DFT results

V5TiS6 in P-31m, no. 162; LDA (remark: doubtful: it includes the strain energy of another functional's geometry); enthalpy of mixing ΔH_mix from the P63/mmc end members TiS and VS: 6.311 meV/atom